Computed values

formula  system  method  indium–chlorine distance for the bond that the reaction cleaves [angstrom]  Mayer bond order of the In–Cl bond broken in the reaction  hydrogen–oxygen distance for the bond that the reaction cleaves [angstrom]  Mayer bond order of the H–O bond broken in the reaction  r_In–O (bond formed during the reaction) [angstrom]  Mayer bond order (MBO) of the In–O bond created during the reaction
the reactant complex of the gas-phase protolysis In(OH)2Cl + H2O → In(OH)3 + HCl  singlet  ωB97X-D3(BJ)  2.32  0.98  0.97  0.94  2.30  0.36